Computed values

PBEsol on rescaled r2SCAN geometries gives a freestanding 0.76-nm-thick (110)-oriented thin film of Cu [Fm-3m, cubic] (6 atomic layers thick, top surface covered by an ordered chlorine overlayer at 5.5 atoms nm⁻²) (remark: not checked against measurements) an adsorption energy per Cl atom (against ½ Cl2, negative if bound, without zero-point energy) of -2.23 eV.
RPBE on r2SCAN geometries predicts that Pd_Ru at the (10-12) CTB in Ru [P63/mmc, hexagonal] (remark: not checked against measurements) has a segregation energy (on the tighter site in the fault plane, negative if bound) of 0.081 eV and a segregation energy (on the lowest site near the fault, negative if bound) of -0.282 eV.
r2SCAN meta-GGA gives the (10-11)[1-210] symmetric tilt grain boundary in hcp Ti a shortest Ti-Ti distance of 2.71 Å.
PBEsol on HSE06 geometries predicts that a Co-for-Ga substitution (CoGa) in InGaZnO4 [P2/m, monoclinic] (Ga and Zn ordered in rows, charge +1, spin 3/2, about Cs symmetry, nucleus: Co with 5 O at 1.84 to 1.96 Å, part of the defect and with the most spin) (remark: transition-metal guests' couplings missed their lab check; the ground state is unsure; the orbital term is left out, and may be large) has an isotropic ⁵⁹Co hyperfine coupling a of -107 MHz and an axial ⁵⁹Co hyperfine coupling b (A∥ = a + 2b) of 69.5 MHz.